DFT results

GFN1-xTB (tight binding) predicts that SnSi5C6 [No. 156] has an electron band mass of 0.84 m0.

PBEsol+D3 predicts that ordered ZnTe0.25Se0.75 [No. 215] has an electron band mass of 0.08 m0.